First-principles data

With PBEsol+DMFT, we obtain for CoMoTiNb (P4mm, no. 99) (fixed HfTiMoCo cell) a calculated band gap Eg of 0.00 eV.
Calculations on PbPtO3 (Cmcm) (on the lattice of BaPtO3) with r2SCAN0 yield a calculated band gap Eg of 2.17 eV.
Calculations on GaFe (Pm-3m, no. 221) with WC yield a calculated band gap Eg of 0.00 eV.
With r2SCAN+rVV10, we obtain for Ru7Mo6 (R-3m, no. 166) a DOS within ~0.4 eV of EF of 1.017 states/eV per atom.
Calculations on In8As7Sb (P-4m2) with PBEsol yield a bulk modulus B0 of 54 GPa.
With r²SCAN, we obtain for Cu4Co3Hf3 (P3m1, no. 156) (fixed Ti3Co3Cu4 cell) a calculated band gap Eg of 0.00 eV.
Calculations on Al2Zn2Ti2Hf (P2/m, no. 10) with r²SCAN yield an average volume per atom of 16.2 A^3/atom.
With rSCAN, we obtain for Pb2CdS3 (I4/mmm) (remark: doubtful: it includes the strain energy of another functional's geometry) a ΔEf of -0.67 eV per atom.